Simulation summary

- rhombohedral KIrSe₂ (space group R3̄m): DFT-PBEsol (remark: without LO-TO splitting) highest optical phonon frequency at Γ 220 cm⁻¹
- Ru2CoAl3 (space group P4/nmm): DFT-PBEsol (remark: without LO-TO splitting) highest optical phonon frequency at Γ 375 cm⁻¹